Computed values

PbCdSSe in R3m | PBEsol | me* 0.21 m₀